First-principles data

Q: What does DFT-PBE give for Fe<sub>2</sub>BO<sub>4</sub> (space group Fd-3m)?
A: The magnetization M is 0.00 μB per atom.